DFT results

Calculations on a 5-atom Nb cluster on Rh(111) (lowest form found, unreacted with the surface) with PBEsol (remark: the same calculation in r2SCAN+rVV10 missed its lab check; the program warned about an electronic state) yield an average binding energy per atom of the supported cluster, free-atom reference (positive = bound) of 7.42 eV.
Calculations on Sb 4-atom cluster on dimerized Si(100)-(2×1) carrying a single H on every dimer atom (minimum-energy configuration found, non-reacted with the surface) with rev-vdW-DF2 (remark: the same calculation in r2SCAN+rVV10 missed its lab check; a much lower form may have been missed; the flat form isn't level) yield an average binding energy per atom of the supported cluster, free-atom reference (positive = bound) of 2.53 eV.
Calculations on a 5-atom Pd cluster on the β-Si3N4(10-10) surface terminated by 4.5 NH2 and 4.5 NH per nm² (minimum-energy configuration found, non-reacted with the surface) with r2SCAN+rVV10 (remark: this method missed its lab check) yield an average binding energy per atom of the supported cluster, free-atom reference (positive = bound) of 2.80 eV and an energy required to break up into separate 3- and 2-atom clusters on the surface of 2.51 eV.